DFT results

Compound; Space group; Case; Theory; Result
GaSeI; C2/m; on the lattice of AlSeI; LDA; lowest zone-centre optic mode frequency (negative when imaginary) 27.85 cm⁻¹
RbKO; F-43m; -; PBEsol; "lowest zone-centre optic mode frequency (negative when imaginary) 130.5 cm⁻¹; average ε_∞ 3.401; E_onset (α = 10 μm⁻¹) 3.065 eV; R(589 nm) 13.24 %; refractive index n (λ = 589 nm) 2.144; extinction coefficient at 589 nm 0.005"
Ta₃Nb₂Au; P4/mmm; -; PBEsol; lowest zone-centre optic mode frequency (negative when imaginary) 69.37 cm⁻¹
CTe₂; R3̄c; -; PET-OMAD-S+D3(BJ) (machine-learned potential); lowest zone-centre optic mode frequency (negative when imaginary) -230.6 cm⁻¹